Calculated properties

Q: What does PBEsol on HSE06 geometries give for B at the Al position adjacent to B at the Al position (B_Al–B_Al) in wurtzite AlN (charge -1, spin 1/2, about C1 symmetry, nucleus: Al with 4 N at 1.89 to 1.94 Å, 2.47 Å from the atom with the most spin) (remark: this charge is never the stable one; the isotropic part lacks core polarization)?
A: The isotropic ²⁷Al HFCC is -1.01 MHz and the ²⁷Al anisotropic hyperfine constant b (A∥ = a + 2b) is 6.20 MHz.

Task: estimate the hybrid DFT (HSE06) result for Zr on Al's site next to interstitial H in α-Al2O3 (R-3c) (charge -2, spin 1, about C3 symmetry, nucleus: Al with 1 H at 1.61 Å and 6 O at 1.88 to 2.15 Å, 3.4 Å from the atom with the most spin) (remark: the isotropic part lacks core polarization).
Answer: isotropic ²⁷Al HFCC -5.55 MHz and ²⁷Al anisotropic hyperfine constant b (A∥ = a + 2b) -0.07 MHz